Formula & System & Theory & Remark & Result \\
\hline
HF-induced splitting of the Si–N bond in a water-solvated silicon nitride cluster (Si(NH$_2$)$_2$(OH)-NHSiH$_3$) & 1 further explicit water, etchant at 1 mol/L, associative path & DLPNO-CCSD(T)/CBS//B3LYP-D4 plus ωB97M-V/SMD solvation & this method missed its lab check; the change with temperature is unreliable; probably overstates the barrier, as another protonated group would leave first; ωB97M-V's Si-N barriers are far below those from measured etch rates & lg(k/s⁻¹) per bond from Eyring theory at 80 °C and c(etchant) = 1 mol/L 1.1 \\
aqueous-phase scission of the tin–oxygen bond in Sn(OH)$_3$-OSn(OH)$_3$ (a molecular model for SnO$_2$) by H$_3$PO$_4$ & 1 further explicit water, etchant at 1 mol/L, a path on which the metal first binds the new group & r2SCAN-D4/SMD//B3LYP-D4 & this method missed its lab check; the change with temperature is unreliable; rough, as its top isn't a saddle; the metal has fewer neighbors than in many solids, so may react far more easily than its film; the metal may hold too few waters; ωB97M-V's barriers on metals are below measured ones; forms with a further bridge, which can be much lower, were left out & lg(k/s⁻¹) per bond from Eyring theory at 80 °C and c(etchant) = 1 mol/L 5.6; lg(k/s⁻¹) per bond from Eyring theory at 160 °C and c(etchant) = 1 mol/L 6.9 \\
aqueous Zr-O scission with F⁻ as the etching species (Zr(OH)$_3$-OZr(OH)$_3$ cluster for ZrO$_2$) & 2 further explicit waters, etchant at 1 mol/L, a path on which the metal first binds the new group & ωB97M-V/C-PCM//B3LYP-D4 & this method missed its lab check; the change with temperature is unreliable; the metal has fewer neighbors than in many solids, so may react far more easily than its film; the metal may hold too few waters; ωB97M-V's barriers on metals are below measured ones; forms with a further bridge, which can be much lower, were left out & lg(k/s⁻¹) per bond from Eyring theory at 80 °C and c(etchant) = 1 mol/L 1.2 \\
OH⁻-induced splitting of In(OH)F(H$_2$O)-NHIn(OH)$_2$(H$_2$O) (InN model cluster) at its In–N bond under aqueous conditions & 3 further explicit waters, etchant at 1 mol/L, hydrolysis & LC-ωPBE-D3(BJ)/SMD//B3LYP-D4 & this method missed its lab check; the change with temperature is unreliable; the metal has fewer neighbors than in many solids, so may react far more easily than its film; the metal may hold too few waters; ωB97M-V's barriers on metals are below measured ones; forms with a further bridge, which can be much lower, were left out & lg(k/s⁻¹) per bond from Eyring theory at 80 °C and c(etchant) = 1 mol/L 3.2 \\
aqueous-phase scission of the aluminum–nitrogen bond in Al(OH)F(H$_2$O)-NHAl(OH)$_2$(H$_2$O) (a molecular model for AlN) by HCl & 3 further explicit waters, etchant at 1 mol/L, its parts already together, a path on which the metal first binds the new group & ωB97M-V/C-PCM//B3LYP-D4 & this method missed its lab check; the change with temperature is unreliable; the metal has fewer neighbors than in many solids, so may react far more easily than its film; the metal may hold too few waters; ωB97M-V's barriers on metals are below measured ones; forms with a further bridge, which can be much lower, were left out & log10(k$_{Eyring}$/s⁻¹) per bond at 80 °C with 1 mol/L pre-associated etchant -0.8 \\
HF-assisted H$_2$O$_2$ oxidation of the Si–H bond in SiH(SiH$_3$)$_2$-H in water (Si cluster model) & 3 further explicit waters, etchant at 1 mol/L, its parts already together, one-step oxidation & PBE0-D3(BJ)/SMD//B3LYP-D4 & this method missed its lab check; the change with temperature is unreliable & log10(k$_{Eyring}$/s⁻¹) per bond at 80 °C with 1 mol/L pre-associated etchant -7.9 \\
aqueous Cd–S oxidation reaction between Br$_2$ and the Cd(OH)(H$_2$O)$_2$–SH molecular cluster model of CdS & 3 further explicit waters, etchant at 1 mol/L, multistep oxidation & LC-ωPBE-D3(BJ)/SMD//B3LYP-D4 & this method missed its lab check; the change with temperature is unreliable; the metal has fewer neighbors than in many solids, so may react far more easily than its film; the metal may hold too few waters; ωB97M-V's barriers on metals are below measured ones & lg(k/s⁻¹) per bond from Eyring theory at 80 °C and c(etchant) = 1 mol/L 6.7 \\
Si-Si oxidation by H$_2$SO$_5$(aq) at Si(OH)F-Si (edge of H-passivated Si10 cage, Si(100) cluster model) & 3 further explicit waters, etchant at 1 mol/L, its parts already together, multistep oxidation & PBE0-D3(BJ)/SMD//B3LYP-D4 & this method missed its lab check; the change with temperature is unreliable; a lower path may exist & log10(k$_{Eyring}$/s⁻¹) per bond at 80 °C with 1 mol/L pre-associated etchant 1.4; log10(k$_{Eyring}$/s⁻¹) per bond at 130 °C with 1 mol/L pre-associated etchant 1.4 \\
neutral Si–Ge bond hydrolysis in Si(GeH$_3$)(OH)$_2$–GeH$_3$ (SiGe cluster model) in water & 3 further explicit waters, in pure water, associative path & PBE0-D3(BJ)/SMD//B3LYP-D4 & this method missed its lab check; the change with temperature is unreliable; ωB97M-V's barriers for Ge and SiGe are far above those from measured etch rates & log10 of the reaction rate per bond in 1/s from the Eyring equation for pure water at 80 °C 1.4; log10 of the reaction rate per bond in 1/s from the Eyring equation for pure water at 160 °C 2.0 \\
wet-etch step in which aqueous HF$_2$⁻ with NH$_4$⁺ cleaves the Ge-Ge bond of GeH(GeH$_3$)(OH)-GeH$_3$ (cluster model of Ge) & 3 further explicit waters, etchant at 1 mol/L, its parts already together, direct path with no adduct & ωB97M-V/C-PCM//B3LYP-D4 & this method missed its lab check; the change with temperature is unreliable; a lower path may exist; ωB97M-V's barriers for Ge and SiGe are far above those from measured etch rates & log10(k$_{Eyring}$/s⁻¹) per bond at 80 °C with 1 mol/L pre-associated etchant -9.1 \\
wet-etch reaction in which liquid water breaks the Si-Si bond of silicon modeled as a SiF$_3$-SiH$_2$F cluster & 3 further explicit waters, in pure water, associative path & DLPNO-CCSD(T)/CBS//B3LYP-D4 plus ωB97M-V/SMD solvation & this method missed its lab check; the change with temperature is unreliable & log10 of the reaction rate per bond in 1/s from the Eyring equation for pure water at 80 °C -2.8; log10 of the reaction rate per bond in 1/s from the Eyring equation for pure water at 160 °C -1.4 \\
aqueous-phase scission of the tantalum–oxygen bond in TaO(OH)$_2$-OTaO(OH)$_2$ (a molecular model for Ta$_2$O$_5$) by HF & 3 further explicit waters, etchant at 1 mol/L, a path on which the metal first binds the new group & LC-ωPBE-D3(BJ)/SMD//B3LYP-D4 & this method missed its lab check; the change with temperature is unreliable; the metal has fewer neighbors than in many solids, so may react far more easily than its film; the metal may hold too few waters; ωB97M-V's barriers on metals are below measured ones; forms with a further bridge, which can be much lower, were left out & lg(k/s⁻¹) per bond from Eyring theory at 80 °C and c(etchant) = 1 mol/L 2.0 \\
HF-induced splitting of the Si–N bond in a water-solvated silicon nitride cluster (Si(NHSiH$_3$)$_2$(NH$_2$)-NHSiH$_3$) & 3 further explicit waters, etchant at 1 mol/L, associative path & LC-ωPBE-D3(BJ)/SMD//B3LYP-D4 & this method missed its lab check; the change with temperature is unreliable; probably overstates the barrier, as another protonated group would leave first; ωB97M-V's Si-N barriers are far below those from measured etch rates & lg(k/s⁻¹) per bond from Eyring theory at 80 °C and c(etchant) = 1 mol/L 2.4 \\
Si-H bond cleavage in SiH(CH$_3$)$_2$-H, a cluster model of H-rich SiC or SiCO, by aqueous OH⁻ & 3 further explicit waters, etchant at 1 mol/L, associative path & ωB97M-V/C-PCM//B3LYP-D4 & this method missed its lab check; the change with temperature is unreliable & lg(k/s⁻¹) per bond from Eyring theory at 80 °C and c(etchant) = 1 mol/L 0.1 \\
aqueous cleavage of the Si-H bond of SiH(CH3)2-H (a cluster model of hydrogen-rich SiC or SiCO) by F⁻ & 3 further explicit waters, etchant at 1 mol/L, associative path & r2SCAN-D4/SMD//B3LYP-D4 & this method missed its lab check; the change with temperature is unreliable & lg(k/s⁻¹) per bond from Eyring theory at 80 °C and c(etchant) = 1 mol/L -1.3 \\
aqueous cleavage of the Si-O bond of Si(CH$_3$)$_2$(OH)-OSi(OH)$_3$ (a cluster model of a low-k organosilicate) by HO$_2$⁻ with its O-O bond intact & 3 further explicit waters, etchant at 1 mol/L, associative path & LC-ωPBE-D3(BJ)/SMD//B3LYP-D4 & this method missed its lab check; the change with temperature is unreliable & lg(k/s⁻¹) per bond from Eyring theory at 80 °C and c(etchant) = 1 mol/L 2.9 \\
the aqueous cleavage of the Al-O bond of Al(OH)2(H2O)-OSi(OH)3 (a cluster model of a silicate of Al) by acid hydrolysis with H3O⁺ & 3 further explicit waters, etchant at 1 mol/L, hydrolysis & LC-ωPBE-D3(BJ)/SMD//B3LYP-D4 & this method missed its lab check; the change with temperature is unreliable; the metal has fewer neighbors than in many solids, so may react far more easily than its film; the metal may hold too few waters; ωB97M-V's barriers on metals are below measured ones; forms with a further bridge, which can be much lower, were left out & lg(k/s⁻¹) per bond from Eyring theory at 80 °C and c(etchant) = 1 mol/L 6.4 \\
Si–Si bond cleavage in the silicon cluster model SiH$_3$-SiH$_3$ by HF$_2$⁻ in aqueous solution & 1 further explicit water, etchant at 1 mol/L, associative path & ωB97M-V/C-PCM//B3LYP-D4 & this method missed its lab check; the change with temperature is unreliable; with so few waters the barrier may be far off & lg(k/s⁻¹) per bond from Eyring theory at 80 °C and c(etchant) = 1 mol/L -2.2 \\
the aqueous cleavage of the Sn-O bond of Sn(OH)3-OGa(OH)2(H2O) (a cluster model of an oxide of In, Ga, Zn or Sn, such as IGZO or ITO) by water & 3 further explicit waters, in pure water, hydrolysis & LC-ωPBE-D3(BJ)/SMD//B3LYP-D4 & this method missed its lab check; the change with temperature is unreliable; the metal has fewer neighbors than in many solids, so may react far more easily than its film; the metal may hold too few waters; ωB97M-V's barriers on metals are below measured ones; forms with a further bridge, which can be much lower, were left out & log10 of the reaction rate per bond in 1/s from the Eyring equation for pure water at 80 °C 5.3; log10 of the reaction rate per bond in 1/s from the Eyring equation for pure water at 160 °C 6.6 \\
H$_3$O⁺-promoted hydrolysis of the Si–H bond of SiH$_3$-H in aqueous acid & 3 further explicit waters, etchant at 1 mol/L, direct path with no adduct & ωB97M-V/C-PCM//B3LYP-D4 & this method missed its lab check; the change with temperature is unreliable; probably too high, as the hydronium must stay beside the bond & lg(k/s⁻¹) per bond from Eyring theory at 80 °C and c(etchant) = 1 mol/L -7.5; lg(k/s⁻¹) per bond from Eyring theory at 160 °C and c(etchant) = 1 mol/L -5.2 \\
OH⁻-mediated Al–As bond scission in the AlAs model cluster AlCl2(H2O)-AsH2 in water & extra explicit H2O: 3, etchant: 1 mol/L, reaction type: hydrolysis & r2SCAN-D4/SMD//B3LYP-D4 & this method missed its lab check; the change with temperature is unreliable; the metal has fewer neighbors than in many solids, so may react far more easily than its film; the metal may hold too few waters; ωB97M-V's barriers on metals are below measured ones & lg(k/s⁻¹) per bond from Eyring theory at 80 °C and c(etchant) = 1 mol/L 7.7 \\
neutral Y–O bond hydrolysis in Y(OH)F(H$_2$O)–OY(OH)$_2$(H$_2$O) (Y$_2$O$_3$ cluster model) in water & 3 further explicit waters, in pure water, hydrolysis & PBE0-D3(BJ)/SMD//B3LYP-D4 & this method missed its lab check; the change with temperature is unreliable; the metal has fewer neighbors than in many solids, so may react far more easily than its film; the metal may hold too few waters; ωB97M-V's barriers on metals are below measured ones; forms with a further bridge, which can be much lower, were left out & log10 of the reaction rate per bond in 1/s from the Eyring equation for pure water at 80 °C 7.7; log10 of the reaction rate per bond in 1/s from the Eyring equation for pure water at 160 °C 8.4 \\
aqueous Si–Ge oxidation reaction between H$_2$O$_2$ and the SiH$_2$(GeH$_3$)–GeH$_3$ molecular cluster model of SiGe & 4 further explicit waters, etchant at 1 mol/L, one-step oxidation & r2SCAN-D4/SMD//B3LYP-D4 & this method missed its lab check; the change with temperature is unreliable; ωB97M-V's barriers for Ge and SiGe are far above those from measured etch rates & lg(k/s⁻¹) per bond from Eyring theory at 80 °C and c(etchant) = 1 mol/L -0.8 \\
aqueous Ti-O scission with F⁻ as the etching species (TiF$_3$-OTi(OH)$_3$ cluster for TiO$_2$) & 3 further explicit waters, etchant at 1 mol/L, a path on which the metal first binds the new group & PBE0-D3(BJ)/SMD//B3LYP-D4 & this method missed its lab check; the change with temperature is unreliable; the metal has fewer neighbors than in many solids, so may react far more easily than its film; the metal may hold too few waters; ωB97M-V's barriers on metals are below measured ones; forms with a further bridge, which can be much lower, were left out & lg(k/s⁻¹) per bond from Eyring theory at 80 °C and c(etchant) = 1 mol/L 7.1 \\
aqueous HF cleavage of the B-N bond of the B(NH$_2$)(OH)-NHB(NH$_2$)$_2$ cluster, a model of boron nitride & 3 further explicit waters, etchant at 1 mol/L, associative path & PBE0-D3(BJ)/SMD//B3LYP-D4 & this method missed its lab check; the change with temperature is unreliable; probably overstates the barrier, as another protonated group would leave first & lg(k/s⁻¹) per bond from Eyring theory at 80 °C and c(etchant) = 1 mol/L 5.9 \\
wet-chemical oxidation of the germanium–silicon bond in Ge(SiH$_3$)(OH)F–SiH$_3$ (SiGe cluster model) by aqueous peracetic acid & 3 further explicit waters, etchant at 1 mol/L, multistep oxidation & LC-ωPBE-D3(BJ)/SMD//B3LYP-D4 & this method missed its lab check; the change with temperature is unreliable; ωB97M-V's barriers for Ge and SiGe are far above those from measured etch rates & lg(k/s⁻¹) per bond from Eyring theory at 80 °C and c(etchant) = 1 mol/L -1.0 \\
oxidation of the Ge–H bond in the SiGe cluster model GeH$_2$(SiH$_3$)–H by H$_2$SO$_5$ in aqueous solution & 3 further explicit waters, etchant at 1 mol/L, its parts already together, one-step oxidation & r2SCAN-D4/SMD//B3LYP-D4 & this method missed its lab check; the change with temperature is unreliable; B3LYP-D4 and ωB97M-V disagree, so the saddle may be misplaced; ωB97M-V's barriers for Ge and SiGe are far above those from measured etch rates & log10(k$_{Eyring}$/s⁻¹) per bond at 80 °C with 1 mol/L pre-associated etchant 0.7; log10(k$_{Eyring}$/s⁻¹) per bond at 130 °C with 1 mol/L pre-associated etchant 1.2 \\
aqueous cleavage of the Si-O bond of Si(CH=CH2)(CH3)2-OSiH3 (a cluster model of a silylated oxide or low-k film) by HF2⁻ & 3 further explicit waters, etchant at 1 mol/L, associative path & PBE0-D3(BJ)/SMD//B3LYP-D4 & this method missed its lab check; the change with temperature is unreliable & lg(k/s⁻¹) per bond from Eyring theory at 80 °C and c(etchant) = 1 mol/L -1.1 \\
reaction in water in which H$_2$O$_2$, acting with NH$_3$, oxidizes the Ge–Si bond of Ge(SiH$_3$)(OH)$_2$-SiH$_3$ (a molecular model of SiGe) & 3 further explicit waters, etchant at 1 mol/L, its parts already together, multistep oxidation & r2SCAN-D4/SMD//B3LYP-D4 & this method missed its lab check; ωB97M-V's barriers for Ge and SiGe are far above those from measured etch rates & log10(k$_{Eyring}$/s⁻¹) per bond at 25 °C with 1 mol/L pre-associated etchant 6.6 \\
aqueous F⁻ attack on the Si-H bond of SiH$_2$(SiH$_3$)-H, a cluster model of silicon, in the presence of NH$_4$⁺ & 3 further explicit waters, etchant at 1 mol/L, its parts already together, associative path & LC-ωPBE-D3(BJ)/SMD//B3LYP-D4 & this method missed its lab check; the change with temperature is unreliable & log10(k$_{Eyring}$/s⁻¹) per bond at 80 °C with 1 mol/L pre-associated etchant -2.7 \\
the aqueous cleavage of the W-O bond of WO2(OH)-OWO2OH (a cluster model of WO3) by H2SO4 & 3 further explicit waters, etchant at 1 mol/L, its parts already together, a path on which the metal first binds the new group & ωB97M-V/C-PCM//B3LYP-D4 & this method missed its lab check; the change with temperature is unreliable; the metal has fewer neighbors than in many solids, so may react far more easily than its film; the metal may hold too few waters; ωB97M-V's barriers on metals are below measured ones; forms with a further bridge, which can be much lower, were left out & log10(k$_{Eyring}$/s⁻¹) per bond at 80 °C with 1 mol/L pre-associated etchant 7.4; log10(k$_{Eyring}$/s⁻¹) per bond at 160 °C with 1 mol/L pre-associated etchant 8.6 \\
InF$_2$(H$_2$O)–OIn(OH)$_2$(H$_2$O) + H$_3$O⁺(aq) (In–O acid hydrolysis, In$_2$O$_3$ cluster model) & 3 further explicit waters, etchant at 1 mol/L, hydrolysis & LC-ωPBE-D3(BJ)/SMD//B3LYP-D4 & this method missed its lab check; the change with temperature is unreliable; the metal has fewer neighbors than in many solids, so may react far more easily than its film; the metal may hold too few waters; ωB97M-V's barriers on metals are below measured ones; forms with a further bridge, which can be much lower, were left out & lg(k/s⁻¹) per bond from Eyring theory at 80 °C and c(etchant) = 1 mol/L 5.8; lg(k/s⁻¹) per bond from Eyring theory at 160 °C and c(etchant) = 1 mol/L 7.0 \\